Calculated properties

crystal; system; method; remark; result
a-InGaO (In:Ga = 1:2); "O atom (neighbours Ga at 2.04 Å (which has 5 O), In at 2.14 Å (5 O), In at 2.26 Å (6 O), In at 2.26 Å (5 O); 2.24 Å from the defect) at an O vacancy (charge +2; the missing O was bonded to 3 In and 1 Ga; nearest metals In at 2.3 Å, In at 2.3 Å, Ga at 2.5 Å, In at 2.9 Å and Ga at 3.6 Å), 1 eV broadening, energy scale calibrated to ZnO's measured peak"; r²SCAN with a full core hole; "such values missed their lab check; a learned potential made the glass; includes a lasting rearrangement of the glass"; "O K-edge absorption onset at a cross section of 0.25 Mb 532.04 eV; normalized first moment of the O K-edge XAS spectrum over 528–548 eV 538.11 eV; X-ray absorption peak energy Ep (O K edge, 1st of 3 peaks) 533.4 eV; O K-edge absorption peak energy (2nd of 3 peaks) 539.1 eV; E_peak (O K-edge absorption, peak 3 of 3) 544.3 eV"
Al(CH₃CH(CH₂)CH₃)(CH₂CHCH₂)* → Al(CH₃CH(CH₂)CH₃)* + CH₂CHCH₂* on the Al-terminated NiAl(100) surface; -; rev-vdW-DF2; this method missed its lab check; intrinsic activation energy of the surface step, from the adsorbed reactant 0.53 eV
reaction Ru(CH2CHCH2)2(cod)* → Ru(CH2CHCH2)(CH2CHCH)(cod)* + H* on Ru(0001) precovered with 10.1 H per nm²; 1.59 nm² cell, cod: 1,5-cyclooctadiene; RPBE//rev-vdW-DF2; "the search may have missed a lower arrangement of the layer; the barrier may be too low, as DFT didn't follow the whole path"; ΔEa,app (covered − clean), with gas-phase reference states 0.61 eV
amorphous In-Ga oxide (In:Ga = 3:1); "In atom (with a share of the trapped electrons; neighbours O at 2.12, 2.15, 2.19 and 2.23 Å; nearest metal In at 2.91 Å; 5.06 Å from the defect) at an O vacancy holding one H (charge -1; as H on metal; the missing O was bonded to 3 In and 1 Ga; nearest metals In at 1.9 Å, In at 2.0 Å, Ga at 2.1 Å, In at 2.7 Å and Ga at 3.7 Å)"; r2SCAN; "a learned potential made the glass; it may ionize in a larger cell; metals trap two of the electrons, and in HSE06 such forms are almost never as stable as charge +1"; change in atomic-sphere s occupancy Δns (same atom, with the defect minus without) 0.09
gas-phase ligand exchange Ir(EtCp)(CO)2 + AlH3 → IrH(CO)2 + AlH2(EtCp); -; ωB97M-V on a saddle from the learned potential OrbMol-v2; "not checked against measurements; DFT didn't confirm this saddle"; zero-point-exclusive TS energy relative to the reactants at infinite separation (S = 0 path, elementary step 2 of 2) -46.9 kJ mol⁻¹
amorphous multicomponent oxide with In, Ga and Zn cations in a mole ratio of 1:1:2; "Zn atom (neighbours O at 1.93, 1.99 and 2.02 Å; H at 1.68 Å; nearest metal In at 3.09 Å; 1.68 Å from the defect) at an O vacancy holding one H (charge -1; as H on metal; the missing O was bonded to 2 In and 2 Zn; nearest metals Zn at 1.9 Å, In at 2.1 Å, Zn at 2.7 Å, In at 3.0 Å and Ga at 3.2 Å)"; LAK on r²SCAN geometries; "such values missed their lab check; a learned potential made the glass; metals trap two of the electrons, and in HSE06 such forms are almost never as stable as charge +1"; "⁶⁷Zn NQCC (C_Q) -20.4 MHz; asymmetry parameter η of the electric field gradient tensor 0.33"
gaseous IrCp(CO)(PMe3); name: carbonyl(cyclopentadienyl)(trimethylphosphine)iridium; G0W0@ωB97X-D3(BJ)//ωB97X-D3(BJ); not checked against measurements; "negative of the energy of occupied level 19 relative to vacuum, counted from the highest, degenerate levels grouped 17.7 eV; negative of the energy of occupied level 20 relative to vacuum, counted from the highest, degenerate levels grouped 17.9 eV; negative of the energy of occupied level 21 relative to vacuum, counted from the highest, degenerate levels grouped 18.3 eV; negative of the energy of occupied level 22 relative to vacuum, counted from the highest, degenerate levels grouped 22.5 eV; negative of the energy of occupied level 23 relative to vacuum, counted from the highest, degenerate levels grouped 22.7 eV; negative of the energy of occupied level 24 relative to vacuum, counted from the highest, degenerate levels grouped 24.6 eV"
bare θ-TaN(0001), ending in Ta; "surface Ta atom (bonded to H and 3 N, and to O of the adsorbate; level with the adsorbate-free surface's top heavy atom) beside reacted acetic acid (split into C2H3O (on Ta), O (on Ta) and H (on Ta)), coverage 1.12 per nm²"; PBEsol ΔSCF on r²SCAN+rVV10 geometries; "its lab check passed, but had no case like this; the surface is metastable, as it has a lower form; other products may be lower"; ΔEB(Ta 4f7/2) relative to the substrate line -0.26 eV